First-principles data

Crystal; Space group; Method; Compression modulus [GPa]
BaZn2Si2O7; Cmcm; r2SCAN meta-GGA; 97
CuMgPdO4; Imma; r2SCAN meta-GGA; 157
Nb4P2S21; C2; r²SCAN+rVV10; 20
La9Co2In3; P-3m1; r2SCAN meta-GGA; 38
YScMg; I4mm; r2SCAN meta-GGA; 46
BaPtAs2; P2/m; r²SCAN+rVV10; 66
CaSc2Pt2; I4/mmm; r2SCAN meta-GGA; 90
MnNiPtZn; I-4m2; r2SCAN meta-GGA; 173